Computed values

compound	symmetry	theory	remark	formation energy [eV/atom]
Y$_{3}$GaO$_{6}$	R3	DFT-r2SCAN	doubtful: it includes the strain energy of another functional's geometry	-3.4